Simulation summary

Crystal  Space group  Case  Functional  Result
cadmium telluride  -  H_{i} defect  r²SCAN  transition level above valence band (+1/-1) 1.01 eV
Fe6AlSi  P4/mmm  neutral V_{Si} defect, Si-rich  r²SCAN  formation energy 2.74 eV